At the r2SCAN+U level, Mn₃FeCr₂P₆O₂₄ [P1, no. 1] shows a nearest-neighbour bond length d(P–O) of 1.49 Å, a nearest-neighbour bond length d(Mn–O) of 1.86 Å, a nearest-neighbour bond length d(Fe–O) of 1.87 Å and a nearest-neighbour bond length d(Cr–O) of 1.98 Å.
At the r²SCAN level, Sn₂Y [Cmmm, no. 65] shows a Sn–Sn nearest-neighbor distance of 2.97 Å and a nearest-neighbour bond length d(Y–Sn) of 3.19 Å.
At the r2SCAN+rVV10 level, Ca2InBi2 [P63/mmc] shows a nearest-neighbour bond length d(In–Bi) of 2.97 Å and a nearest-neighbour bond length d(Ca–Bi) of 3.27 Å.
According to r²SCAN, MnCrW [Imma, no. 74] has a Cr–Cr nearest-neighbor distance of 2.35 Å, a nearest-neighbour bond length d(Cr–Mn) of 2.39 Å and a nearest-neighbour bond length d(W–Mn) of 2.78 Å.
At the r²SCAN level, Sc2TiGaN [P4/mmm] shows a nearest-neighbour bond length d(Ti–N) of 2.05 Å, a nearest-neighbour bond length d(Sc–N) of 2.19 Å and a nearest-neighbour bond length d(Sc–Ga) of 3.00 Å.
According to r²SCAN, Zn₈Ag₂Ir [Immm, no. 71] has a nearest-neighbour bond length d(Ir–Zn) of 2.55 Å, a Zn–Zn nearest-neighbor distance of 2.59 Å and a nearest-neighbour bond length d(Ag–Zn) of 2.63 Å.
At the r2SCAN+rVV10 level, Ga2AlSb3 [I-4m2] shows a nearest-neighbour bond length d(Ga–Sb) of 2.65 Å and a nearest-neighbour bond length d(Al–Sb) of 2.66 Å.
According to r2SCAN+rVV10, Na3Y3ThTe8 [R-3m] has a nearest-neighbour bond length d(Y–Te) of 3.08 Å, a nearest-neighbour bond length d(Th–Te) of 3.14 Å and a nearest-neighbour bond length d(Na–Te) of 3.21 Å.